Relaxed structures from a DFT study of interstitial H in amorphous In-Ti oxide (In:Ti = 5:1)

They can include metastable forms and reference structures, such as a clean host or a free molecule. Learned potentials proposed many of the starting structures, and made any amorphous part.

A periodic cell (HIn50O95Ti10, charge +1), relaxed in HSE06:
156
Lattice="12.6806 0 0 0 12.6806 0 0 0 12.6806" pbc="T T T"
O 9.434 2.269 0.014
O 9.037 9.389 0.103
In 0.118 3.146 0.159
O 3.267 0.253 0.344
In 5.228 1.608 0.44
In 4.821 11.222 0.422
O 2.203 3.077 0.553
In 11.009 8.6 0.624
Ti 3.738 8.027 0.828
O 8.321 12.433 0.837
Ti 12.082 12.16 0.876
O 12.601 1.326 1.197
In 7.493 4.372 1.228
O 0.121 6.953 1.156
O 7.131 2.317 1.294
O 5.398 5.044 1.275
O 2.938 6.384 1.308
Ti 8.719 1.392 1.43
In 10.972 5.817 1.479
O 4.651 9.482 1.564
O 7.33 7.459 1.75
O 1.035 11.822 1.666
O 5.619 12.613 1.681
O 12.032 4.021 1.848
O 11.584 10.287 1.802
In 2.099 1.135 1.901
O 10.627 0.059 2.052
O 4.159 2.268 2.148
In 3.559 4.312 2.06
O 9.327 4.751 2.054
O 2.331 8.759 2.432
O 10.392 7.604 2.47
In 0.802 10.2 2.94
In 6.055 6.389 2.953
In 1.43 6.931 2.961
O 8.114 10.283 2.957
O 1.819 4.775 3.105
In 11.5 1.622 3.217
O 9.332 1.98 3.169
In 8.539 8.195 3.247
In 10.172 10.961 3.211
O 7.056 4.628 3.416
In 5.064 0.703 3.488
O 0.878 2.294 3.468
Ti 0.144 4.198 3.556
O 4.437 7.318 3.661
In 3.956 9.422 3.66
O 12.328 5.932 3.799
O 2.975 0.687 3.916
O 5.18 11.065 3.932
O 7.206 0.232 4.12
In 9.209 4.323 4.08
Ti 6.96 11.146 4.101
O 12.228 11.614 4.064
O 0.241 8.628 4.219
O 4.067 4.113 4.273
O 11.197 3.525 4.429
O 9.925 9.155 4.539
In 11.217 7.495 4.637
O 2.259 10.536 4.56
O 7.186 7.345 4.654
In 2.603 2.732 4.779
In 6.032 3.68 4.966
O 9.621 6.1 5.149
O 9.663 11.877 5.063
In 8.818 1.155 5.153
O 2.074 6.914 5.156
O 5.348 1.752 5.31
O 11.292 1.166 5.48
O 8.1 3.185 5.518
O 0.872 3.875 5.666
In 4.164 6.777 5.695
Ti 11.77 12.02 5.683
In 2.635 12.274 5.695
In 1.657 8.906 5.781
O 7.112 10.404 5.769
O 3.917 8.892 5.867
O 5.752 5.418 6.175
In 9.198 10.064 6.257
Ti 7.402 6.869 6.43
O 2.72 1.619 6.53
In 11.815 2.895 6.474
In 1.082 5.725 6.53
O 11.296 10.522 6.618
O 0.754 12.081 6.641
O 11.943 6.929 6.678
O 4.369 11.793 6.785
In 5.398 9.943 6.946
O 8.802 8.01 7.11
In 5.395 0.897 7.19
O 8.819 1.278 7.238
In 10.082 6.02 7.242
O 3.211 5.79 7.345
O 6.068 7.781 7.257
O 8.04 5.424 7.504
In 8.319 3.285 7.747
O 10.509 3.986 7.652
O 1.069 8.922 7.736
O 6.036 2.915 7.97
In 4.952 4.682 8.053
In 0.071 10.697 8.142
O 8.87 10.61 8.196
In 2.208 2.177 8.408
O 0.091 2.509 8.409
O 0.59 5.571 8.59
O 6.666 0.221 8.766
In 8.874 12.586 8.809
In 12.377 7.613 8.87
O 4.122 1.178 8.96
O 5.863 9.895 8.974
In 9.282 8.83 9.13
O 3.143 3.868 9.175
O 10.337 6.911 9.203
H 3.999 0.279 9.276
O 3.753 7.969 9.338
O 11.617 11.963 9.292
In 2.644 6.159 9.394
In 5.832 7.843 9.409
O 11.364 9.406 9.528
In 12.075 4.227 9.699
O 5.592 5.783 9.665
O 10.038 1.306 9.855
O 7.97 2.889 9.943
In 12.233 1.04 10.019
In 6.055 2.021 10.017
O 1.234 10.782 10.046
O 1.206 7.494 10.329
In 6.174 11.418 10.312
O 1.756 1.497 10.392
O 7.825 7.9 10.438
In 2.614 9.266 10.388
O 10.109 4.416 10.46
O 8.343 11.581 10.618
Ti 9.564 2.679 10.903
Ti 11.973 10.688 10.936
In 9.09 6.154 10.952
O 3.869 10.965 11.106
O 11.693 2.629 11.17
In 2.81 3.469 11.259
In 2.251 12.33 11.34
O 5.782 0.51 11.411
O 0.689 4.655 11.403
O 3.213 5.569 11.363
O 4.954 3.177 11.559
In 5.355 5.446 11.768
O 0.171 12.33 11.794
O 12.416 9.425 12.01
O 7.485 5.334 12.058
O 10.642 11.434 12.145
O 6.606 10.433 12.198
In 1.399 6.551 12.255
O 5.221 7.553 12.325
O 2.569 8.545 12.344
Ti 8.765 11.174 12.303
O 10.427 6.778 12.376
In 7.119 8.443 12.614

A periodic cell (HIn50O95Ti10, charge +1), relaxed in r2SCAN:
156
Lattice="12.6806 0 0 0 12.6806 0 0 0 12.6806" pbc="T T T"
O 9.351 2.324 0.076
In 0.102 3.183 0.136
O 9.067 9.385 0.084
O 3.301 0.32 0.212
In 5.181 1.649 0.505
In 4.8 11.232 0.45
O 2.194 3.152 0.582
In 11.064 8.606 0.591
Ti 3.754 8.009 0.83
Ti 12.147 12.199 0.842
O 8.303 12.407 0.875
O 0.097 7.01 1.12
O 12.6 1.355 1.162
In 7.508 4.32 1.222
O 2.86 6.367 1.241
O 5.39 5.014 1.274
O 7.075 2.286 1.401
Ti 8.69 1.373 1.486
In 10.975 5.826 1.51
O 4.701 9.464 1.569
O 7.376 7.414 1.721
O 1.082 11.873 1.719
O 5.554 12.617 1.737
In 2.111 1.147 1.849
O 11.62 10.308 1.763
O 12.001 3.985 1.867
O 10.614 0.085 2.048
In 3.496 4.351 1.995
O 9.304 4.798 2.084
O 4.095 2.307 2.254
O 2.33 8.759 2.395
O 10.407 7.643 2.458
In 6.104 6.342 2.927
In 1.377 6.94 2.921
In 0.808 10.205 2.935
O 8.107 10.271 2.917
O 1.824 4.783 3.141
In 11.49 1.638 3.203
O 9.319 2.024 3.214
In 8.546 8.188 3.238
In 10.178 10.959 3.178
O 7.041 4.556 3.447
O 0.876 2.282 3.463
O 4.375 7.217 3.453
In 5.046 0.672 3.565
Ti 0.141 4.175 3.574
In 3.972 9.367 3.631
O 12.26 5.924 3.723
O 2.939 0.665 3.948
O 5.18 11.028 3.978
O 7.213 0.244 4.091
In 9.195 4.292 4.1
Ti 6.979 11.141 4.092
O 12.194 11.558 4.084
O 0.239 8.607 4.194
O 11.197 3.548 4.489
O 4.042 4.239 4.479
O 9.928 9.16 4.536
O 7.14 7.369 4.633
In 11.204 7.486 4.638
O 2.269 10.484 4.564
In 2.632 2.696 4.807
In 6.04 3.617 5.035
O 1.989 6.819 5.091
O 9.608 11.844 5.062
In 8.808 1.141 5.192
O 9.552 6.105 5.165
O 11.234 1.155 5.445
O 5.302 1.704 5.378
In 4.06 6.455 5.42
O 8.098 3.17 5.59
O 0.898 3.809 5.687
O 3.936 8.673 5.741
Ti 11.707 12.009 5.695
In 2.576 12.222 5.695
In 1.687 8.82 5.757
O 7.111 10.367 5.762
O 5.814 5.443 6.184
In 9.178 10.028 6.273
Ti 7.407 6.838 6.412
In 11.807 2.845 6.504
O 2.839 1.566 6.608
In 1.07 5.664 6.567
O 0.699 12.127 6.633
O 11.953 6.915 6.66
O 11.229 10.536 6.699
In 5.329 9.823 6.796
O 4.275 11.644 6.806
O 8.884 7.986 7.126
In 5.055 0.855 7.346
O 8.905 1.282 7.285
O 3.206 5.829 7.304
In 10.085 6.013 7.26
O 6.173 7.834 7.298
O 8.04 5.414 7.565
O 10.555 3.994 7.712
O 1.114 8.932 7.716
In 8.28 3.265 7.811
O 5.934 2.874 7.957
In 4.928 4.68 8.025
In 0.112 10.72 8.144
O 8.677 10.552 8.236
O 0.093 2.468 8.409
In 2.233 2.169 8.487
O 0.61 5.587 8.626
H 7.153 10.187 8.564
O 6.582 0.23 8.777
In 12.425 7.62 8.845
O 6.192 9.99 8.85
In 8.804 12.602 8.838
In 9.399 8.804 9.142
O 3.917 1.012 9.246
O 3.155 3.928 9.155
O 10.4 6.881 9.239
O 3.886 8.143 9.281
O 11.613 11.976 9.304
In 2.751 6.269 9.352
In 5.931 7.823 9.418
O 11.434 9.422 9.489
In 12.01 4.235 9.669
O 5.544 5.788 9.654
O 9.988 1.28 9.932
O 7.868 2.851 9.947
In 5.879 2.025 10.021
O 1.381 10.951 9.956
In 12.198 1.063 10.09
O 1.303 7.583 10.275
O 10.013 4.401 10.416
O 7.851 7.914 10.435
In 2.646 9.355 10.382
In 6.096 11.529 10.377
O 1.627 1.737 10.537
O 8.303 11.588 10.621
Ti 9.466 2.683 10.934
In 2.662 12.598 10.913
In 9.083 6.152 10.971
Ti 12.039 10.787 10.953
O 4.047 10.956 11.049
O 11.608 2.683 11.188
In 2.747 3.568 11.25
O 3.21 5.657 11.332
O 0.648 4.716 11.397
O 5.885 0.59 11.527
O 4.886 3.222 11.605
In 5.354 5.43 11.769
O 0.24 12.348 11.787
O 7.48 5.283 12.047
O 12.48 9.434 11.956
O 10.659 11.455 12.126
In 1.38 6.616 12.204
O 6.617 10.456 12.224
O 5.246 7.542 12.315
O 2.621 8.606 12.333
Ti 8.77 11.18 12.305
O 10.448 6.766 12.37
In 7.127 8.47 12.636

A periodic cell (HIn50O95Ti10, charge +1), relaxed in HSE06:
156
Lattice="12.6806 0 0 0 12.6806 0 0 0 12.6806" pbc="T T T"
O 9.358 2.29 0.025
In 0.113 3.171 0.134
O 9.044 9.393 0.08
O 3.296 0.311 0.199
In 5.18 1.653 0.499
In 4.802 11.242 0.459
O 2.203 3.155 0.559
In 11.042 8.614 0.591
Ti 3.738 8.017 0.834
Ti 12.168 12.195 0.867
O 8.328 12.415 0.884
O 0.094 6.996 1.109
O 12.636 1.353 1.168
In 7.495 4.33 1.224
O 2.868 6.375 1.242
O 5.386 5.018 1.281
O 7.094 2.296 1.359
Ti 8.696 1.385 1.454
In 10.959 5.832 1.505
O 4.656 9.48 1.562
O 1.079 11.871 1.748
O 5.53 12.636 1.742
In 2.122 1.145 1.837
O 12.023 4.018 1.839
O 7.361 7.456 1.753
O 11.625 10.301 1.773
In 3.49 4.348 1.984
O 10.665 0.075 2.061
O 9.301 4.776 2.078
O 4.088 2.309 2.233
O 2.325 8.743 2.412
O 10.399 7.64 2.458
In 6.109 6.351 2.934
In 1.367 6.933 2.914
In 0.808 10.194 2.949
O 8.134 10.277 2.948
O 1.822 4.786 3.123
In 11.495 1.626 3.226
O 9.314 1.984 3.19
In 10.198 10.96 3.193
In 8.556 8.197 3.26
O 7.031 4.566 3.448
O 0.878 2.299 3.463
Ti 0.142 4.18 3.543
O 4.401 7.224 3.493
In 5.043 0.677 3.574
In 3.965 9.357 3.637
O 12.267 5.916 3.724
O 2.946 0.674 3.953
O 5.2 10.993 3.957
O 7.188 0.221 4.119
In 9.197 4.294 4.095
Ti 6.98 11.129 4.098
O 12.194 11.524 4.115
O 0.246 8.593 4.199
O 11.201 3.523 4.44
O 4.027 4.223 4.491
O 7.173 7.347 4.65
In 11.213 7.476 4.641
O 9.943 9.154 4.556
O 2.273 10.476 4.569
In 2.613 2.703 4.811
In 6.027 3.634 5.033
O 1.992 6.819 5.107
O 9.623 11.856 5.061
In 8.785 1.134 5.176
O 9.592 6.085 5.156
O 5.315 1.715 5.379
In 4.052 6.464 5.443
O 11.272 1.152 5.462
O 8.094 3.166 5.56
O 0.881 3.832 5.684
Ti 11.716 12.008 5.709
In 2.578 12.224 5.689
O 3.935 8.685 5.756
In 1.689 8.818 5.756
O 7.118 10.362 5.76
O 5.791 5.445 6.196
In 9.187 10.041 6.279
Ti 7.405 6.847 6.424
In 11.814 2.86 6.491
O 2.817 1.573 6.6
In 1.063 5.673 6.575
O 0.712 12.096 6.629
O 11.947 6.906 6.662
O 11.214 10.584 6.737
In 5.334 9.839 6.785
O 4.293 11.665 6.773
O 8.873 7.985 7.118
In 5.055 0.868 7.343
O 8.851 1.269 7.263
O 3.198 5.836 7.328
In 10.088 6.006 7.252
O 6.175 7.841 7.296
O 8.043 5.413 7.528
O 10.53 3.98 7.668
O 1.086 8.928 7.699
In 8.288 3.263 7.78
O 5.922 2.886 7.975
In 4.918 4.685 8.041
O 8.677 10.553 8.243
In 0.128 10.717 8.162
O 0.099 2.489 8.41
In 2.236 2.172 8.481
O 0.589 5.597 8.626
H 7.137 10.188 8.567
O 6.565 0.232 8.785
O 6.183 9.998 8.845
In 8.766 12.613 8.834
In 12.415 7.626 8.854
In 9.393 8.795 9.129
O 3.915 1.015 9.226
O 3.142 3.924 9.156
O 10.39 6.882 9.227
O 3.89 8.139 9.323
O 11.67 11.97 9.335
In 2.745 6.282 9.362
In 5.931 7.822 9.402
O 11.418 9.421 9.487
In 12.031 4.232 9.679
O 5.542 5.795 9.659
O 10.005 1.278 9.891
O 7.897 2.84 9.921
In 5.899 2.033 10.018
O 1.426 10.955 9.958
In 12.222 1.063 10.088
O 1.298 7.577 10.278
O 10.033 4.397 10.413
O 7.847 7.905 10.42
In 2.649 9.356 10.401
In 6.097 11.533 10.386
O 1.639 1.707 10.519
O 8.287 11.618 10.634
Ti 9.493 2.667 10.899
In 2.709 12.597 10.882
In 9.085 6.143 10.97
Ti 12.001 10.794 10.973
O 4.071 10.956 11.06
O 11.624 2.672 11.182
In 2.758 3.566 11.24
O 3.208 5.651 11.327
O 0.655 4.703 11.398
O 5.863 0.603 11.515
O 4.892 3.227 11.594
In 5.351 5.443 11.774
O 0.2 12.323 11.816
O 12.441 9.433 11.947
O 7.475 5.3 12.058
O 10.623 11.43 12.121
In 1.38 6.603 12.206
O 6.617 10.463 12.238
O 2.617 8.595 12.335
Ti 8.75 11.182 12.307
O 10.416 6.774 12.384
O 5.243 7.541 12.357
In 7.116 8.476 12.651

A periodic cell (HIn50O95Ti10, charge -1), relaxed in r2SCAN:
156
Lattice="12.6806 0 0 0 12.6806 0 0 0 12.6806" pbc="T T T"
O 3.239 0.428 0.224
O 9.799 2.206 0.202
In 0.096 3.165 0.17
O 9.029 9.343 0.172
In 4.857 11.282 0.349
In 5.261 1.656 0.502
O 2.194 3.184 0.587
In 11.008 8.564 0.651
Ti 3.699 8.071 0.825
O 8.312 12.423 0.839
Ti 12.141 12.175 0.853
In 7.479 4.378 1.146
O 12.661 1.331 1.217
O 7.221 2.321 1.247
O 2.896 6.384 1.187
O 0.064 7.039 1.185
O 5.37 5.048 1.27
Ti 8.828 1.37 1.443
In 10.995 5.766 1.46
O 4.656 9.522 1.541
O 7.279 7.429 1.704
O 1.103 11.83 1.671
O 5.551 12.629 1.728
O 11.619 10.283 1.774
In 2.131 1.172 1.901
O 11.973 3.928 1.927
In 3.488 4.352 2.015
O 9.296 4.765 2.02
O 10.623 0.096 2.055
O 4.182 2.328 2.239
O 2.326 8.775 2.414
O 10.347 7.563 2.469
In 6.043 6.359 2.946
In 1.346 6.989 2.945
In 0.819 10.22 2.941
O 8.079 10.326 2.875
O 1.778 4.88 3.058
In 8.495 8.242 3.142
In 10.176 10.963 3.14
In 11.549 1.684 3.18
O 9.36 2.03 3.197
O 7.042 4.586 3.394
O 0.941 2.346 3.492
O 4.353 7.263 3.527
In 5.028 0.693 3.569
Ti 0.168 4.217 3.614
In 3.966 9.399 3.648
O 12.231 5.943 3.778
O 2.959 0.675 3.94
O 5.168 11.055 3.934
O 12.217 11.586 4.024
O 7.136 0.285 4.135
In 9.202 4.289 4.052
Ti 6.948 11.163 4.069
O 0.183 8.658 4.211
O 4.011 4.26 4.352
O 11.192 3.551 4.498
O 9.87 9.168 4.476
O 7.113 7.47 4.575
In 11.137 7.505 4.618
O 2.282 10.533 4.571
In 2.67 2.726 4.899
In 6 3.658 4.94
O 9.632 11.848 4.977
In 8.842 1.122 5.073
O 1.97 6.922 5.052
O 9.454 6.096 5.163
O 11.384 1.152 5.409
O 5.213 1.797 5.44
O 8.081 3.139 5.509
In 4.021 6.583 5.532
O 0.907 3.961 5.62
Ti 11.742 11.99 5.647
O 7.092 10.372 5.715
O 3.932 8.776 5.808
In 1.649 8.907 5.779
In 2.601 12.275 5.755
O 5.811 5.506 6.043
In 9.159 10.061 6.217
Ti 7.41 6.933 6.326
In 11.942 2.861 6.463
In 0.948 5.808 6.54
O 2.423 1.545 6.56
O 11.205 10.501 6.622
O 0.691 11.934 6.606
O 11.835 6.959 6.652
O 4.406 11.786 6.738
In 5.361 9.902 6.902
O 9.049 1.087 7.122
O 8.855 7.988 7.061
In 10.011 6.017 7.249
In 5.415 0.871 7.347
O 2.938 6.027 7.302
O 6.154 7.812 7.29
H 3.411 4.562 7.447
O 10.507 3.993 7.545
In 8.63 3.074 7.638
O 7.924 5.428 7.563
O 1.007 8.893 7.718
O 3.917 3.764 7.758
In 5.827 4.746 8.039
O 6.645 2.865 8.204
O 8.742 10.546 8.155
In 12.651 10.678 8.161
O 0.127 2.663 8.381
In 2.491 2.225 8.535
O 0.518 5.6 8.634
O 6.847 0.211 8.81
In 9.061 12.487 8.813
In 12.355 7.599 8.916
O 5.878 9.959 8.926
O 4.346 1.333 9.055
In 9.262 8.822 9.109
O 10.289 6.87 9.217
In 2.776 6.328 9.333
O 3.78 8.156 9.275
O 11.326 11.945 9.277
In 5.839 7.947 9.443
O 1.558 0.64 9.538
O 11.308 9.372 9.509
O 9.928 1.564 9.617
In 12.207 1.047 9.732
O 5.431 5.889 9.671
In 12.088 4.232 9.782
O 1.064 10.672 10.032
In 6.063 1.93 10.143
O 1.253 7.532 10.308
In 6.239 11.441 10.271
O 10.025 4.348 10.43
O 7.811 7.913 10.421
In 2.567 9.312 10.418
O 8.435 11.514 10.618
O 7.824 2.714 10.93
In 9.089 6.135 10.937
Ti 9.568 2.638 11.045
Ti 11.961 10.677 10.956
O 11.844 2.52 11.111
O 3.816 10.918 11.145
In 2.81 3.354 11.201
O 3.111 5.494 11.221
In 2.309 12.392 11.172
O 5.772 0.37 11.557
O 4.96 3.223 11.649
O 0.243 4.907 11.647
In 5.262 5.455 11.783
O 0.211 12.284 11.802
O 12.357 9.339 11.971
O 7.412 5.527 12.064
In 1.339 6.595 12.243
O 5.142 7.58 12.246
O 6.629 10.385 12.154
O 10.649 11.433 12.205
Ti 8.769 11.133 12.336
O 10.389 6.757 12.385
O 2.486 8.596 12.375
In 7.109 8.374 12.557

A periodic cell (HIn50O95Ti10, charge -1), relaxed in HSE06:
156
Lattice="12.6806 0 0 0 12.6806 0 0 0 12.6806" pbc="T T T"
O 3.224 0.418 0.219
O 9.781 2.187 0.173
In 0.118 3.158 0.175
O 9.026 9.363 0.155
In 4.84 11.268 0.337
In 5.267 1.632 0.479
O 2.207 3.186 0.576
In 10.995 8.564 0.653
Ti 3.696 8.059 0.822
O 8.336 12.419 0.838
Ti 12.154 12.173 0.872
O 12.676 1.327 1.215
O 7.229 2.314 1.231
In 7.469 4.37 1.177
O 2.912 6.389 1.215
O 0.064 7.029 1.193
O 5.369 5.048 1.283
Ti 8.83 1.37 1.425
In 10.983 5.772 1.467
O 4.615 9.52 1.531
O 7.261 7.473 1.725
O 1.085 11.832 1.705
O 5.527 12.612 1.71
O 11.614 10.277 1.777
In 2.142 1.167 1.89
O 11.99 3.958 1.904
In 3.497 4.322 2.033
O 9.292 4.76 2.035
O 10.655 0.087 2.063
O 4.183 2.29 2.192
O 2.316 8.761 2.425
O 10.339 7.567 2.469
In 6.031 6.378 2.948
In 0.81 10.203 2.942
O 8.099 10.315 2.9
In 1.356 6.976 2.957
O 1.773 4.873 3.051
In 11.549 1.674 3.193
O 9.357 1.996 3.178
In 8.501 8.236 3.166
In 10.188 10.959 3.152
O 7.027 4.611 3.404
In 5.026 0.696 3.549
O 0.932 2.354 3.483
Ti 0.165 4.223 3.592
O 4.387 7.293 3.612
In 3.944 9.405 3.645
O 12.241 5.938 3.788
O 2.966 0.679 3.943
O 5.177 11.027 3.916
O 12.209 11.546 4.047
O 7.132 0.25 4.096
In 9.201 4.296 4.058
Ti 6.942 11.144 4.06
O 0.181 8.646 4.213
O 4.001 4.143 4.283
O 11.19 3.531 4.455
O 9.879 9.163 4.496
O 7.135 7.452 4.585
In 11.141 7.497 4.618
O 2.271 10.535 4.564
In 2.621 2.714 4.891
In 5.971 3.67 4.929
In 8.803 1.107 5.045
O 9.648 11.862 4.973
O 1.992 6.945 5.076
O 9.481 6.094 5.154
O 11.445 1.15 5.415
O 5.292 1.771 5.428
O 8.07 3.128 5.468
O 0.881 3.98 5.615
In 4.047 6.718 5.639
Ti 11.752 11.995 5.65
O 7.097 10.394 5.718
In 1.623 8.928 5.774
O 3.91 8.851 5.847
In 2.603 12.278 5.753
O 5.755 5.504 6.044
In 9.161 10.076 6.22
Ti 7.402 6.949 6.336
In 11.926 2.882 6.45
In 0.952 5.821 6.537
O 2.443 1.552 6.564
O 11.827 6.944 6.648
O 11.187 10.549 6.647
O 0.704 11.906 6.601
O 4.407 11.804 6.725
In 5.373 9.944 6.91
O 9.034 1.077 7.093
O 8.822 8 7.059
In 10.002 6.018 7.24
In 5.423 0.873 7.331
O 2.921 6.054 7.333
O 6.113 7.814 7.268
O 10.45 3.986 7.471
H 3.409 4.586 7.468
O 7.901 5.456 7.503
In 8.607 3.058 7.578
O 0.97 8.887 7.7
O 3.911 3.799 7.788
In 5.819 4.756 8.039
O 6.654 2.892 8.196
O 8.757 10.546 8.165
In 12.643 10.673 8.165
O 0.092 2.676 8.372
In 2.511 2.224 8.544
O 0.49 5.608 8.63
O 6.853 0.212 8.794
In 9.064 12.493 8.804
In 12.339 7.599 8.918
O 5.865 9.964 8.932
O 4.371 1.355 9.024
In 9.261 8.816 9.112
O 10.265 6.87 9.205
O 3.781 8.135 9.337
O 11.355 11.944 9.3
In 2.739 6.337 9.355
In 5.841 7.948 9.427
O 11.298 9.367 9.506
O 1.557 0.666 9.569
O 9.955 1.546 9.613
In 12.207 1.063 9.708
O 5.516 5.894 9.685
In 12.125 4.228 9.812
O 1.056 10.654 10.025
In 6.073 1.934 10.125
O 1.229 7.523 10.319
In 6.279 11.446 10.265
O 10.053 4.347 10.435
O 7.812 7.916 10.428
In 2.552 9.304 10.439
O 8.445 11.536 10.625
O 7.855 2.693 10.873
Ti 9.581 2.633 11.02
In 9.091 6.124 10.951
Ti 11.97 10.678 10.96
O 11.866 2.514 11.117
In 2.834 3.37 11.2
O 3.139 5.502 11.217
O 3.767 10.907 11.174
In 2.292 12.386 11.183
O 5.76 0.372 11.522
O 4.98 3.22 11.642
O 0.284 4.895 11.652
In 5.289 5.456 11.787
O 0.228 12.231 11.835
O 12.32 9.335 11.959
O 7.431 5.492 12.084
O 6.61 10.39 12.142
O 10.654 11.44 12.204
In 1.343 6.588 12.264
O 5.154 7.566 12.291
Ti 8.8 11.148 12.33
O 10.377 6.754 12.399
O 2.483 8.559 12.375
In 7.103 8.402 12.57
